{"compound": "amorphous In-Ga oxide (In:Ga = 1:2)", "system": "Ga atom (bonded to 5 O; 3.36 Å from the defect) (the higher in coupling of 2 such) at an O vacancy holding one H (charge -1; as H on metal; the missing O was bonded to 2 In and 2 Ga; nearest metals In at 1.8 Å, Ga at 2.0 Å, In at 2.1 Å, Ga at 2.5 Å and Ga at 3.7 Å)", "method": "HSE06 on r2SCAN geometries", "remark": "such values missed their lab check; a learned potential made the glass; metals trap two of the electrons, and in HSE06 such forms are almost never as stable as charge +1", "quadrupole interaction constant C_Q of the ⁷¹Ga nucleus [MHz]": -10.3}
{"compound": "cubic Y2O3", "system": "Bi(Y), charge -1, spin 1/2, on the Y site with 6 O at a mean 2.28 Å, about C3 symmetry, nucleus: O with 4 Y at 2.25 to 2.31 Å, 3.96 Å from the atom with the most spin, mean of 3 alike", "method": "r2SCAN on HSE06 geometries", "remark": "this charge is never the stable one; in a test radical the isotropic part was over 25% off the all-electron value", "¹⁷O isotropic hyperfine coupling constant [MHz]": -10.2, "anisotropic ¹⁷O hyperfine coupling constant b (A∥ = a + 2b) [MHz]": -2.44}